Simulation summary

formula & case & theory & remark & highest occupied level of the slab's upper half (relative to vacuum) [eV] & lowest unoccupied level of the slab's upper half (relative to vacuum) [eV] \\
\hline
(0001) surface of α-Al₂O₃ with 10.2 HBr per nm² adsorbed on the clean surface & 1.37 nm² cell & HSE06//r2SCAN+rVV10 & a rebuilt layer, which a real surface needn't reach & -7.87 & -2.86 \\
bare m-HfO₂(001) + 8.5 HF(ads)/nm² in a rearranged geometry & 1.05 nm² cell & r2SCAN+rVV10 & a rebuilt layer, which a real surface needn't reach & -7.83 & -2.78 \\
initially clean Ge(100)-p(2×2) with buckled dimers after adsorption of 12.5 N atoms per nm² & 1.28 nm² cell & r2SCAN+rVV10 & a rebuilt layer, which a real surface needn't reach; this method missed its lab check on level shifts & -5.23 & -3.94 \\
bare α-quartz SiO2(0001), closed by siloxane bridges & 1.44 nm² cell & HSE06//r2SCAN+rVV10 & - & -9.74 & -1.36 \\
OH-terminated a-InGaZnO₄ (rearranged) after substitution of Br for 6.9 OH per nm² & 1.16 nm² cell & HSE06//r2SCAN+rVV10 & a rebuilt layer, which a real surface needn't reach; one patch of a glass that a learned potential made & -7.71 & -5.10 \\
AlN(10-10), with one NH2 on each top Al and one H on each top N, after adsorbing 8.6 HF per nm² & 0.93 nm² cell & r2SCAN+rVV10 & a rebuilt layer, which a real surface needn't reach & -5.23 & -0.70 \\
initially bare bixbyite In₂O₃(111) surface after replacement of 10.1 O/nm² with F (2 F per O replaced) & 1.78 nm² cell & r2SCAN+rVV10 & a rebuilt layer, which a real surface needn't reach & -8.45 & -6.25 \\
initially bare GaN(10-10), after adsorbing 1.0 HCl per nm² & 0.99 nm² cell & HSE06//r2SCAN+rVV10 & - & -6.79 & -3.90 \\
initially clean rutile TiO₂(110) with 2.6 adsorbed HBr molecules per nm² & 1.15 nm² cell & r2SCAN+rVV10 & sensitive to the slab's thickness & -7.19 & -5.57 \\
hydroxylated rutile SnO2(110), with 4.7 terminal OH and 4.7 bridging OH per nm², after replacing 2.3 OH per nm² by F & 1.29 nm² cell & r2SCAN+rVV10 & sensitive to the slab's thickness & -7.98 & -5.75 \\
Si(100)-(2×1), with one Cl on each dimer atom, after replacing 5.1 Cl per nm² by F & 1.18 nm² cell & r2SCAN+rVV10 & this method missed its lab check on level shifts & -6.55 & -5.30 \\
S-substituted monoclinic ZrO₂(1̄11) (0.8 O/nm² replaced, initially bare surface) & 1.33 nm² cell & HSE06//r2SCAN+rVV10 & - & -7.43 & -2.63 \\
rearranged form of fluorinated β-Ga2O3(010), with terminal F and bridging F, after replacing 2.9 O per nm² by 2 F each & 1.37 nm² cell & HSE06//r2SCAN+rVV10 & a rebuilt layer, which a real surface needn't reach & -10.22 & -4.92 \\
rearranged form of amorphous Si3N4 with NH2 and NH & 1.16 nm² cell & HSE06//r2SCAN+rVV10 & one patch of a glass that a learned potential made & -5.70 & -0.82 \\
initially bare Si0.5Ge0.5(100), with buckled dimers (p(2×2)), after adsorbing 6.5 F per nm² & 1.23 nm² cell & r2SCAN+rVV10 & a rebuilt layer, which a real surface needn't reach; one random arrangement of the alloy; this method missed its lab check on level shifts & -5.95 & -5.20 \\
clean MgO(100) surface & 1.41 nm² cell & r2SCAN+rVV10 & - & -5.46 & -1.36 \\
a rearranged form of amorphous Ta2O5 with OH, after adsorbing 3.1 HF per nm² & 1.27 nm² cell & r2SCAN+rVV10 & one patch of a glass that a learned potential made & -7.41 & -3.48 \\